Simulation summary

Cl-terminated Si(100)-(2×1) (one Cl per dimer atom), recoil ejection of SiCl from the surface, whole-group recoil of SiCl (3 Si-Si bonds to the surface, Si depth 1.94 Å below the highest atom), polar angle 25° from the outward normal, random unblocked azimuth, 1.18 nm² cell, 0 K by PBEsol on r2SCAN geometries (remark: the same calculation in r2SCAN missed its lab check on differences between elements' cohesive energies) -> energy to remove a neutral SiCl fragment to infinity without any relaxation 6.16 eV
(-111) facet of monoclinic HfO2 with an added HCl loading of 0.8 per nm² on the formerly bare surface, recoil ejection of HfCl from the surface, outward kick normal to the surface on all of HfCl including shared ligands, 6 Hf-O and 2 Cl-Hf bonds to the surface, Hf 1.82 Å below the highest atom, A = 1.31 nm², T = 0 K by PBEsol on r2SCAN geometries (remark: not checked against measurements) -> energy to remove a neutral HfCl fragment to infinity without any relaxation 23.90 eV